First-principles data

tetragonal CsAgO in #139, -2% isotropic strain within the (001) plane
functional: PBE
strain normal to the (001) plane: 1.461 %

tetragonal Ti2AgCu in #99, +1.5% isotropic strain within the (001) plane
functional: PBE
strain normal to the (001) plane: -1.856 %

tetragonal Ge2CO2 in #119, -1% isotropic strain within the (001) plane
functional: PBE+D3(BJ)
strain normal to the (001) plane: 1.479 %

LaRu2Cd2B in P4/mmm, +3% biaxial strain in the (001) plane
functional: PBEsol
strain normal to the (001) plane: -2.623 %

tetragonal LaFe2P2 in #139, -1.6% isotropic strain within the (001) plane
functional: PBE
strain normal to the (001) plane: 2.250 %

famatinite Cu3SbS4 in #121, +2% isotropic strain within the (001) plane
functional: r2SCAN
strain normal to the (001) plane: -2.608 %

Hf2SnSiO8 in I-4m2, -1.5% biaxial strain in the (001) plane
functional: PBE
strain normal to the (001) plane: 1.015 %

tetragonal HfTiO4 in #119, -1.6% isotropic strain within the (001) plane
functional: PBEsol
strain normal to the (001) plane: 2.266 %

tetragonal TiNbCu3 in #107, +1.5% isotropic strain within the (001) plane
functional: PBEsol
strain normal to the (001) plane: -1.945 %

tetragonal MoSiC2 in #115, +1% isotropic strain within the (001) plane
functional: PBE
strain normal to the (001) plane: -0.908 %

tetragonal YInN2 in #123, -2% isotropic strain within the (001) plane
functional: PBEsol
strain normal to the (001) plane: 1.388 %

Ir2Pd in I4/mmm, +0.8% biaxial strain in the (001) plane
functional: PBEsol
strain normal to the (001) plane: -0.865 %

tetragonal Mg4MnO5 in #139, +1% isotropic strain within the (001) plane
functional: PBEsol
strain normal to the (001) plane: -0.744 %

tetragonal BaSrZr2O6 in #123, +3.6% isotropic strain within the (001) plane
functional: PBEsol
strain normal to the (001) plane: -1.529 %

tetragonal La2Sb in #139, +2% isotropic strain within the (001) plane
functional: PBE
strain normal to the (001) plane: -1.306 %

EuTiO3 in I4/mcm, -1.2% biaxial strain in the (001) plane
functional: LDA
strain normal to the (001) plane: 0.897 %

t-HfO2, -3% isotropic strain within the (001) plane
functional: PBEsol
strain normal to the (001) plane: 1.536 %

tetragonal EuNi2As2 in #139, +0.8% isotropic strain within the (001) plane
functional: PBE
strain normal to the (001) plane: -0.884 %

tetragonal Rh2Ni3Al10 in #123, +4.5% isotropic strain within the (001) plane
functional: PBEsol
strain normal to the (001) plane: -1.815 %

tetragonal NbAs in #109, +2% isotropic strain within the (001) plane
functional: PBEsol
strain normal to the (001) plane: -2.056 %

BaSrIrO4 in I4mm, -3% biaxial strain in the (001) plane
functional: PBEsol
strain normal to the (001) plane: 1.750 %

tetragonal CdZnTe2 in #115, -1% isotropic strain within the (001) plane
functional: PBE
strain normal to the (001) plane: 1.161 %

tetragonal Ru2Si3 in #116, -0.75% isotropic strain within the (001) plane
functional: PBEsol
strain normal to the (001) plane: 0.635 %

tetragonal Sc2TaNbO8 in #82, -1% isotropic strain within the (001) plane
functional: r2SCAN
strain normal to the (001) plane: 0.601 %